Calculated properties

diamond cubic Si, substitutional C next to substitutional In (C_Si–In_Si), trigonal C_3v center, charge q = -1
functional: PBEsol at r2SCAN's lattice
average C–Si bond length (3 bonds of the defect C, 64-site supercell, single k-point): 1.951 Å